Computed values

r2SCAN run on cubic ScZrRuCo in F-43m, cubic, in the unit cell of ScZrRuIr (remark: doubtful: the cells may be in different spin or electronic states, so their differences needn't come from the stated change; without LO-TO splitting) finished: highest optical phonon frequency at Γ = 246 cm-1
HSE06+D3(BJ) run on rhombohedral VSn2S3Se3 in R3, rhombohedral, ε_biax = +1.2% in the (0001) plane finished: cell volume per atom = 22 Å3/atom